Calculations on Y3ZnGa3Ge2 [P-62m, No. 189] with DFT-PBEsol yield a lowest ω_opt(Γ) (< 0 if imaginary) of 77.64 1/cm.

Calculations on BaScSn [P4/nmm, No. 129] with DFT-PBEsol yield a lowest ω_opt(Γ) (< 0 if imaginary) of 68.94 1/cm.

Calculations on CoAlF6 [R-3, No. 148] with PET-OMat-S (machine-learned potential) yield a lowest ω_opt(Γ) (< 0 if imaginary) of 108.7 1/cm.

Calculations on HfNiGe2 [P4/nmm, No. 129] with DFT (r2SCAN) yield a lowest ω_opt(Γ) (< 0 if imaginary) of 88.35 1/cm.

Calculations on ZrPd5Zn4 [P4/mmm, No. 123] with DFT-PBEsol yield a lowest ω_opt(Γ) (< 0 if imaginary) of 58.53 1/cm.

With MACE-MPA-0 (machine-learned potential), we obtain for MgCd2Hg2Se5 [I-4m2] a lowest ω_opt(Γ) (< 0 if imaginary) of 17.49 1/cm.

Calculations on YInV2O8 [I-4m2, No. 119] with PET-MAD-S 1.6 (machine-learned potential) yield a lowest ω_opt(Γ) (< 0 if imaginary) of 70.21 1/cm.

With SevenNet-0 (machine-learned potential), we obtain for Rh2Co5Ni [R3m, No. 160] a lowest ω_opt(Γ) (< 0 if imaginary) of 46.39 1/cm.

Calculations on ordered W0.75Mo0.25C [P-6m2, No. 187] with DFT-PBEsol yield a lowest ω_opt(Γ) (< 0 if imaginary) of 122.2 1/cm.

With DFT-PBEsol, we obtain for ordered Ba1.5Ca0.5Mg [P4/mmm, No. 123] a lowest ω_opt(Γ) (< 0 if imaginary) of 45.58 1/cm.

With MACE-MPA-0 (machine-learned potential), we obtain for Ru3CoNiAl5 [P4mm] a lowest ω_opt(Γ) (< 0 if imaginary) of 77.32 1/cm.

With vdW-DF-C09, we obtain for LiCaCoH6 [F-43m] a lowest ω_opt(Γ) (< 0 if imaginary) of 214.5 1/cm.

Calculations on Ag2ZnF5 [Cmcm] with DFT-PBEsol yield a lowest ω_opt(Γ) (< 0 if imaginary) of 26.14 1/cm.

With DFT-PBEsol, we obtain for NiGeO3 [R-3, No. 148] a lowest ω_opt(Γ) (< 0 if imaginary) of 172.2 1/cm.

Calculations on Mn2Au3Al [P4mm, No. 99] with MACE-MPA-0 (machine-learned potential) yield a lowest ω_opt(Γ) (< 0 if imaginary) of 54.75 1/cm.

Calculations on ordered Rb0.5Na0.5PbAs [P3m1, No. 156] with DFT-PBEsol yield a lowest ω_opt(Γ) (< 0 if imaginary) of 28.33 1/cm.

With DFT-PBEsol, we obtain for Cs2MnBr6 [Fm-3m, No. 225] a lowest ω_opt(Γ) (< 0 if imaginary) of 43.37 1/cm.

With DFT-PBEsol, we obtain for Hf3Se4 [C2/m, No. 12] a lowest ω_opt(Γ) (< 0 if imaginary) of 80.26 1/cm.

Calculations on BaRhPt2Ga4 [R-3m] with DFT-PBEsol yield a lowest ω_opt(Γ) (< 0 if imaginary) of 53.02 1/cm.

With PET-OMat-S+D3(BJ) (machine-learned potential), we obtain for Hf2Zr2SnS10 [C2/m, No. 12] a lowest ω_opt(Γ) (< 0 if imaginary) of 36.64 1/cm.

With DFT-PBEsol, we obtain for Mg2Pd [I4/mcm, No. 140] a lowest ω_opt(Γ) (< 0 if imaginary) of 109.6 1/cm.

Calculations on Rb3Li2I5 [Immm] with DFT-PBEsol yield a lowest ω_opt(Γ) (< 0 if imaginary) of 23.76 1/cm.

With DFT-PBEsol, we obtain for Nb8Fe [Fmmm, No. 69] a lowest ω_opt(Γ) (< 0 if imaginary) of 119.3 1/cm.

Calculations on Zr3N2 [R3m] with PET-OMat-S (machine-learned potential) yield a lowest ω_opt(Γ) (< 0 if imaginary) of 96.10 1/cm.

Calculations on LaNi4Si2 [I4/mcm, No. 140] with PET-OMat-S (machine-learned potential) yield a lowest ω_opt(Γ) (< 0 if imaginary) of -55.66 1/cm.

Calculations on Ti3Ni3Ge2Si [P-62m, No. 189] with PET-OMat-S (machine-learned potential) yield a lowest ω_opt(Γ) (< 0 if imaginary) of 95.52 1/cm.

With DFT-PBEsol, we obtain for MgZn2Se3 [I-4m2, No. 119] a lowest ω_opt(Γ) (< 0 if imaginary) of 60.75 1/cm.

With DFT-PBEsol, we obtain for WRuNiSi3 [R3m, No. 160] a lowest ω_opt(Γ) (< 0 if imaginary) of 94.56 1/cm.

With MACE-MPA-0+D3(BJ) (machine-learned potential), we obtain for Ga5NPAs3 [Imm2, No. 44] a lowest ω_opt(Γ) (< 0 if imaginary) of 56.57 1/cm.

With Stillinger-Weber (force field), we obtain for ordered Hg0.5Zn0.5S0.75Se0.25 [Cm, No. 8] a lowest ω_opt(Γ) (< 0 if imaginary) of 60.76 1/cm.

Calculations on Hf2ZrIn3 [Cmmm, No. 65] with DFT-PBEsol yield a lowest ω_opt(Γ) (< 0 if imaginary) of 105.3 1/cm.

With PET-OMat-S (machine-learned potential), we obtain for TiAu2Cu [P4/mmm] a lowest ω_opt(Γ) (< 0 if imaginary) of 77.43 1/cm.